First-principles data

With hybrid DFT (HSE06), we obtain for the (100) face of monoclinic RbCrV<sub>2</sub>O<sub>7</sub> in P2/c (terminated by half a layer of Rb, with O beneath, from the bulk band edges) an ionization energy of 4.81 eV. With hybrid DFT (HSE06), we obtain for the (110) face of tetragonal Mg<sub>2</sub>HgCdSe<sub>4</sub> in I-42m (HgCdSe<sub>2</sub>-terminated, with Mg<sub>2</sub>Se<sub>2</sub> beneath, from the bulk band edges) an ionization energy of 6.63 eV. With DFT (r2SCAN), we obtain for the (101) surface of Sr2PbO4 in Pbam (ending in O over O, from the bulk band edges) an ionization energy of 4.81 eV. With DFT (r2SCAN), we obtain for the (01-18) surface of MgHgS2 in R3m (ending in MgS (out of MgHgS2) over MgHgS2, from the bulk band edges) an ionization energy of 6.16 eV. Calculations on the (001) face of orthorhombic Sr<sub>3</sub>SiO in Pnma (terminated by 2 Sr, with Sr beneath, from the bulk band edges) with r²SCAN+rVV10 yield an ionization energy of 1.89 eV. With DFT (r2SCAN), we obtain for the (100) face of orthorhombic chlorate of potash in Pnma (O-terminated, with Cl beneath, from the bulk band edges) an ionization energy of 6.81 eV. Calculations on the (10-10) face of trigonal BaMg<sub>2</sub>P<sub>2</sub> in P-3m1 (terminated by half a layer of Ba, with MgP beneath, from the bulk band edges) with hybrid DFT (HSE06) yield an ionization energy of 3.15 eV. Calculations on the (11-20) surface of Cs2S2O6 in P63mc (ending in O over CsSO, from the bulk band edges) with hybrid DFT (HSE06) yield an ionization energy of 7.73 eV. Calculations on the (001) surface of IrF4 in Fdd2 (ending in IrF2 over 2 F, from the bulk band edges) with hybrid DFT (HSE06) yield an ionization energy of 7.29 eV. With hybrid DFT (HSE06), we obtain for the (110) face of cubic NiSi<sub>64</sub> in P-43m (terminated by 16 Si, with 16 Si and 16 Si beneath, from the bulk band edges) an ionization energy of 5.54 eV. Calculations on the (010) face of orthorhombic Ba<sub>2</sub>BiInSe<sub>5</sub> in Cmc2<sub>1</sub> (Se-terminated, with Se beneath, from the bulk band edges) with r²SCAN+rVV10 yield an ionization energy of 5.95 eV. With DFT (r2SCAN), we obtain for the (210) surface of HfOS in P213 (ending in O over OS, from the bulk band edges) an ionization energy of 6.86 eV. Calculations on the (10-1) face of monoclinic Ni<sub>3</sub>Sn(PO<sub>4</sub>)<sub>4</sub> in Pm (terminated by half a layer of O, with 2 O and O beneath, from the bulk band edges) with hybrid DFT (HSE06) yield an ionization energy of 7.75 eV. Calculations on the (100) surface of Sr(XeF2)3(PF6)2 in C2/m (ending in 2 F (out of 3 F) over 2 Xe and F, from the bulk band edges) with r²SCAN+rVV10 yield an ionization energy of 9.08 eV. With r²SCAN+rVV10, we obtain for the (001) face of monoclinic K<sub>2</sub>MnP<sub>2</sub>S<sub>6</sub> in P2<sub>1</sub>/c (terminated by 2 S, with P beneath, from the bulk band edges) an ionization energy of 5.68 eV. With hybrid DFT (HSE06), we obtain for the (10-2) face of monoclinic BaMo<sub>2</sub>O<sub>2</sub>(P<sub>2</sub>O<sub>7</sub>)<sub>2</sub> in P2<sub>1</sub>/c (terminated by O (out of 3 O), with 2 O (out of 3 O) and P beneath, from the bulk band edges) an ionization energy of 8.94 eV.